Simulation summary

1T-hafnium(IV) sulfide, Re_Hf / r2SCAN+rVV10 with HSE06 band edges (remark: a charge may not be stable) / zero phonon line (hole capture at charge -1): 1.50 eV / relaxation energy (hole capture at charge -1): 0.32 eV / mean phonon energy (hole capture at charge -1): 27 meV / lower bound on the Huang Rhys factor (hole capture at charge -1): 11.8 / classical barrier to nonradiative capture (hole capture at charge -1): 1.06 eV / emission width at 300 K (hole capture at charge -1): 0.32 eV
cubic Ga7AlAs8 (gallium aluminum arsenide) in F-43m, Ru_Ga, ordered alloy, Wyckoff position 4a, coordinated by 4 As at an average distance of 2.46 Å / DD-RSH-CAM / zero phonon line (electron capture at charge +1): 1.02 eV
diamond cubic Si in Fd-3m, Ti on Si's site / HSE06 (remark: this method missed its lab check on levels) / zero phonon line (hole capture at charge -1): 0.97 eV / relaxation energy (hole capture at charge -1): 0.06 eV / emission peak if radiative (hole capture at charge -1): 0.91 eV / emission width at 300 K (hole capture at charge -1): 0.13 eV
MgZn7Se8 in F-43m, Pb on Zn's site, an ordered alloy, on the 4b site with 4 Se neighbours at a mean 2.47 Å / HSE06 / zero phonon line (electron capture at charge +1): 1.49 eV / relaxation energy (electron capture at charge +1): 0.31 eV / mean phonon energy (electron capture at charge +1): 24 meV / lower bound on the Huang Rhys factor (electron capture at charge +1): 13.3 / classical barrier to nonradiative capture (electron capture at charge +1): 1.10 eV / emission peak if radiative (electron capture at charge +1): 1.18 eV
tetragonal Al2 As1 Sb1 in P-4m2, Li_Al, alloy with ordered site occupancies / r2SCAN+rVV10 with HSE06 band edges / zero phonon line (hole capture at charge -2): 0.83 eV / relaxation energy (hole capture at charge -2): 0.20 eV / classical barrier to nonradiative capture (hole capture at charge -2): 0.51 eV
B1 lead monosulfide, Ru_i / r2SCAN+rVV10 with HSE06 band edges (remark: a lower state may be missing; this method missed its lab check on levels) / zero phonon line (hole capture at charge +1): 0.45 eV / relaxation energy (hole capture at charge +1): 0.46 eV / mean phonon energy (hole capture at charge +1): 17 meV / lower bound on the Huang Rhys factor (hole capture at charge +1): 27.8 / classical barrier to nonradiative capture (hole capture at charge +1): 0.00 eV
ScAl7N8 in Cm, Bi on Al's site, an ordered alloy, on the 2a site with 4 N neighbours at a mean 1.91 Å / r2SCAN with HSE06 band edges / zero phonon line (electron capture at charge +1): 3.01 eV / relaxation energy (electron capture at charge +1): 0.61 eV / mean phonon energy (electron capture at charge +1): 76 meV / lower bound on the Huang Rhys factor (electron capture at charge +1): 8.1 / classical barrier to nonradiative capture (electron capture at charge +1): 2.37 eV / emission width at 300 K (electron capture at charge +1): 0.53 eV
zinc-blende boron monophosphide, Au_B / r2SCAN with HSE06 band edges / zero phonon line (electron capture at charge +1): 1.27 eV / relaxation energy (electron capture at charge +1): 0.13 eV / mean phonon energy (electron capture at charge +1): 63 meV / lower bound on the Huang Rhys factor (electron capture at charge +1): 2.1 / classical barrier to nonradiative capture (electron capture at charge +1): 2.46 eV / emission width at 300 K (electron capture at charge +1): 0.23 eV
triclinic Ge4 S1 Se3 in P-1, N_S, alloy with ordered site occupancies / DD-RSH-CAM (remark: may be too deep; a lower state may be missing; this method missed its lab check on levels) / zero phonon line (electron capture at charge 0): 1.24 eV / relaxation energy (electron capture at charge 0): 0.28 eV / mean phonon energy (electron capture at charge 0): 36 meV / lower bound on the Huang Rhys factor (electron capture at charge 0): 7.9 / classical barrier to nonradiative capture (electron capture at charge 0): 0.81 eV / emission peak if radiative (electron capture at charge 0): 0.96 eV
Zn4SeS3 in P-43m, Ru on Zn's site, an ordered alloy / HSE06 / zero phonon line (hole capture at charge -1): 2.06 eV / relaxation energy (hole capture at charge -1): 0.23 eV / mean phonon energy (hole capture at charge -1): 27 meV / lower bound on the Huang Rhys factor (hole capture at charge -1): 8.6 / classical barrier to nonradiative capture (hole capture at charge -1): 3.61 eV / emission peak if radiative (hole capture at charge -1): 1.83 eV
hafnium zirconate in Cmmm, Au_i / r2SCAN with HSE06 band edges (remark: a lower state may be missing; the carriers may be the host's own) / zero phonon line (hole capture at charge -1): 3.19 eV / relaxation energy (hole capture at charge -1): 1.18 eV / mean phonon energy (hole capture at charge -1): 49 meV / classical barrier to nonradiative capture (hole capture at charge -1): 0.86 eV / emission width at 300 K (hole capture at charge -1): 0.66 eV
cubic GaAl3P4 (gallium aluminum phosphide) in P-43m, Mn_Ga, alloy with ordered site occupancies / r2SCAN with HSE06 band edges (remark: this method missed its lab check on levels) / zero phonon line (electron capture at charge 0): 1.55 eV / relaxation energy (electron capture at charge 0): 0.26 eV / mean phonon energy (electron capture at charge 0): 39 meV / lower bound on the Huang Rhys factor (electron capture at charge 0): 6.6 / classical barrier to nonradiative capture (electron capture at charge 0): 1.62 eV / emission width at 300 K (electron capture at charge 0): 0.30 eV